Computed values

[DFT-HSE06] Cd2ZnTe3 (Cc), Cd vacancy, site 4a at 0 0.08 0: (0/+2) thermodynamic transition level above the valence band edge = 0.17 eV, (0/+2) thermodynamic transition level below the conduction band edge = 1.59 eV, (−2/0) thermodynamic transition level above the valence band edge = 0.45 eV, (−2/0) thermodynamic transition level below the conduction band edge = 1.32 eV
[DFT-r2SCAN] Pd4Eu3As4 (#47), (001) surface plane, terminated by a half layer of Eu over As: magnetic moment within the atomic spheres of the uppermost Eu atoms = 6.79 Bohr magnetons
[r2SCAN+rVV10 with HSE06 band edges] ordered Cd0.75Zn0.25Te (#215), Cd vacancy (VCd): no. of unpaired e⁻ (charge 0) = 0.00, no. of unpaired e⁻ (charge -1) = 1, no. of unpaired e⁻ (charge -2) = 0.00
[DFT-r2SCAN] Cd2OSe (I-42d), (102) surface, ending in Cd over Cd2O2Se2: outward relaxation of surface Cd atoms relative to the slab center = -0.45 Å
[r2SCAN with HSE06 band edges] ZrSi2O6 (#15), Si vacancy (VSi) (remark: further charges may be stable): (+2/+3) thermodynamic transition level above the valence band edge = 0.65 eV, (+2/+3) thermodynamic transition level below the conduction band edge = 6.13 eV, (+1/+2) thermodynamic transition level above the valence band edge = 1.51 eV, (+1/+2) thermodynamic transition level below the conduction band edge = 5.27 eV, (0/+1) thermodynamic transition level above the valence band edge = 2.50 eV, (0/+1) thermodynamic transition level below the conduction band edge = 4.28 eV
[r2SCAN+U] Sr2CoP2O8 (#14), (100) surface plane, terminated by a half layer of Sr2O2 over PO, from the bulk band edges: ionisation energy = 5.23 eV
[r2SCAN with HSE06 band edges] grossite calcium dialuminate, O vacancy (VO), 4e Wyckoff site, (x, y, z) = (0, 0.47, 0.25) (remark: further charges may be stable): zero-phonon line (ZPL) for hole capture at q = 0 = 2.94 eV, relaxation energy for hole capture in charge state 0 = 1.57 eV, mean phonon energy Eph for capture of a hole by the 0 charge state = 64 meV, Huang–Rhys factor (lower bound) for hole capture in the 0 charge state = 24.5, classical barrier ΔEb for non-radiative hole capture in the 0 charge state = 0.30 eV, luminescence band maximum for radiative capture of a hole by the defect with charge 0 = 1.37 eV
[r2SCAN+rVV10 with HSE06 band edges] antimonselite (antimony selenide), Se-site Br (BrSe), 4c (0.24, 0.25, 0.23) (remark: The perfect crystal gains by a distortion that a defect or a carrier set off in another calculation, so it is probably unstable at 0 K, and these numbers are for the undistorted form): (−1/+1) thermodynamic transition level above the valence band edge = 0.55 eV, (−1/+1) thermodynamic transition level below the conduction band edge = 0.33 eV
[DFT-HSE06] β-Ga2O3 (C2/m), Be on Ga's site next to N on O's site (remark: Be_Ga–N_O(+6) has rearranged away from the named sites; the host may rearrange around Be_Ga–N_O(+6); Be_Ga–N_O(+6) may not be converged): Eb (Be_Ga^• + N_O^•••• + h⁺ -> (Be_Ga–N_O)^••••••, energy released on pairing) = 2.60 eV
[DFT-r2SCAN] Y4Ni3Pt (Pm), (001) surface, ending in Y over Ni and Pt and, on the other side, ending in Y over Ni, Ni, Y, Y and Pt: mean surface excess energy per unit area = 1.44 J/m², mean tensile surface stress τ (in-plane average) = 1.7 N/m
[DFT-r2SCAN] WLa2SrO7 (#14), neutral Sr vacancy (VSr), in the strontium-rich limit: defect formation enthalpy ΔHf = 8.45 eV
[DFT-r2SCAN] V4SiSb2 (#140), (101) surface plane, terminated by V over Sb: tensile surface stress τ averaged over in-plane directions = 0.2 N/m
[r2SCAN+U+rVV10] titanium dibromide (#164), (10-13) surface plane, terminated by Br over Br, Ti and Br: magnetic moment within the atomic spheres of the uppermost Ti atoms = 1.60 Bohr magnetons
[DFT-r2SCAN] monoclinic hafnium oxide, F interstitial defect neighboring Hf-site Sc (F_i–Sc_Hf) (remark: Sc_Hf–F_i can rearrange into a lower defect; F_i can rearrange into a lower defect): Eb (Sc_Hf′ + F_i′ -> (Sc_Hf–F_i)′′, energy released on pairing) = -0.11 eV
[DFT-HSE06] Ca3In2P4 (Pnnm), (100) surface, ending in half a plane of Ca over In, from the bulk band edges: ionisation energy = 3.76 eV
[r2SCAN+rVV10] V1.75Ru0.25O5 (#59), disordered solid solution: E_f = -2.28 eV per atom